Computed values

Task: estimate the r2SCAN+rVV10 result for PtAu2Sb6 (P-31m).
Answer: states at Fermi level with spin-orbit coupling 0.38 per eV per atom

Q: What does r2SCAN meta-GGA give for GaHf$_{2}$Mn$_{3}$ (P6$_{3}$/mmc)?
A: The states at Fermi level with spin-orbit coupling is 0.75 per eV per atom.

Task: estimate the r2SCAN meta-GGA result for In$_{3}$IrSc$_{4}$ (P4/mmm).
Answer: states at Fermi level with spin-orbit coupling 0.45 per eV per atom

Q: What does r2SCAN meta-GGA give for AgAu$_{3}$GaIn (P2$_{1}$/m)?
A: The states at Fermi level with spin-orbit coupling is 0.26 per eV per atom.

Q: What does r2SCAN meta-GGA give for Mn$_{3}$NiPt$_{4}$ (Cmmm)?
A: The states at Fermi level with spin-orbit coupling is 0.57 per eV per atom and the cohesive energy with spin-orbit coupling is 4.94 eV/atom.

Q: What does r2SCAN meta-GGA give for Au$_{2}$Pd$_{5}$Y (I4/mmm)?
A: The states at Fermi level with spin-orbit coupling is 0.35 per eV per atom.

Task: estimate the r2SCAN meta-GGA result for Sc2Pd3Au2 (C2/m).
Answer: states at Fermi level with spin-orbit coupling 0.39 per eV per atom

Task: estimate the r2SCAN+rVV10 result for BaMn4Sb12 (Im-3).
Answer: states at Fermi level with spin-orbit coupling 0.49 per eV per atom

Task: estimate the r2SCAN meta-GGA result for Ca2Au7Zn2 (C2/m).
Answer: states at Fermi level with spin-orbit coupling 0.35 per eV per atom

Task: estimate the r2SCAN meta-GGA result for Fe2Ru3Ir7 (Fmmm).
Answer: states at Fermi level with spin-orbit coupling 0.82 per eV per atom and cohesive energy with spin-orbit coupling 6.08 eV/atom

Task: estimate the r2SCAN meta-GGA result for CaNi$_{2}$Sn$_{3}$ (C2/m).
Answer: states at Fermi level with spin-orbit coupling 0.41 per eV per atom

Task: estimate the r2SCAN meta-GGA result for Mg5PtAg4 (P4/mmm).
Answer: states at Fermi level with spin-orbit coupling 0.30 per eV per atom

Q: What does r2SCAN meta-GGA give for SrMg3Au2 (P6/mmm)?
A: The states at Fermi level with spin-orbit coupling is 0.46 per eV per atom.

Task: estimate the r2SCAN meta-GGA result for FeNb$_{2}$Pt (P4/mmm).
Answer: states at Fermi level with spin-orbit coupling 0.67 per eV per atom and cohesive energy with spin-orbit coupling 5.87 eV/atom

Q: What does r2SCAN meta-GGA give for Au$_{2}$Ca$_{3}$ (P4/mbm)?
A: The states at Fermi level with spin-orbit coupling is 0.68 per eV per atom.

Q: What does r2SCAN meta-GGA give for Al$_{2}$Au$_{3}$Y (Cmmm)?
A: The states at Fermi level with spin-orbit coupling is 0.36 per eV per atom.

Q: What does r2SCAN meta-GGA give for FeIr$_{9}$Ta$_{2}$ (P4/mmm)?
A: The states at Fermi level with spin-orbit coupling is 0.58 per eV per atom and the cohesive energy with spin-orbit coupling is 6.95 eV/atom.

Q: What does r2SCAN meta-GGA give for AgPuSn (P6$_{3}$/mmc)?
A: The states at Fermi level with spin-orbit coupling is 0.96 per eV per atom.

Task: estimate the r2SCAN meta-GGA result for In$_{3}$IrPdTi$_{3}$ (P$\bar{6}$).
Answer: states at Fermi level with spin-orbit coupling 0.54 per eV per atom

Task: estimate the r2SCAN meta-GGA result for Au$_{2}$NbPd$_{6}$ (P4$_{2}$/mnm).
Answer: states at Fermi level with spin-orbit coupling 0.43 per eV per atom

Task: estimate the r2SCAN meta-GGA result for Pd$_{3}$Pt$_{2}$Sr$_{8}$ (Cmmm).
Answer: states at Fermi level with spin-orbit coupling 0.13 per eV per atom

Task: estimate the r2SCAN+rVV10 result for AuBi$_{2}$ (P$\bar{3}$m1).
Answer: states at Fermi level with spin-orbit coupling 0.42 per eV per atom

Q: What does r2SCAN meta-GGA give for Ni4Pt3Zn (C2)?
A: The states at Fermi level with spin-orbit coupling is 1.00 per eV per atom and the cohesive energy with spin-orbit coupling is 4.54 eV/atom.

Q: What does r2SCAN meta-GGA give for YPt2Sn2 (P4/nmm)?
A: The states at Fermi level with spin-orbit coupling is 0.48 per eV per atom.

Q: What does r2SCAN meta-GGA give for CaY2PuN4 (P2/m)?
A: The states at Fermi level with spin-orbit coupling is 0.007 per eV per atom.

Task: estimate the r2SCAN meta-GGA result for Al$_{4}$AuCu$_{3}$Sr$_{2}$ (P$\bar{4}$m2).
Answer: states at Fermi level with spin-orbit coupling 0.45 per eV per atom

Task: estimate the r2SCAN+rVV10 result for FrTe$_{5}$UZr (Pmma).
Answer: states at Fermi level with spin-orbit coupling 0.37 per eV per atom

Task: estimate the r2SCAN+rVV10 result for Bi$_{2}$CaRh (Cmcm).
Answer: states at Fermi level with spin-orbit coupling 0.31 per eV per atom

Task: estimate the r2SCAN+rVV10 result for LaTiTe3 (C2/m).
Answer: states at Fermi level with spin-orbit coupling 0.23 per eV per atom

Q: What does r2SCAN meta-GGA give for Fe4CoIrSi2 (P-4m2)?
A: The states at Fermi level with spin-orbit coupling is 0.35 per eV per atom and the cohesive energy with spin-orbit coupling is 5.18 eV/atom.

Q: What does r2SCAN meta-GGA give for Ni$_{9}$PtTi$_{2}$ (P4/mmm)?
A: The states at Fermi level with spin-orbit coupling is 0.83 per eV per atom and the cohesive energy with spin-orbit coupling is 4.92 eV/atom.

Q: What does r2SCAN meta-GGA give for LaNiPdSnAs (P4/nmm)?
A: The states at Fermi level with spin-orbit coupling is 0.49 per eV per atom.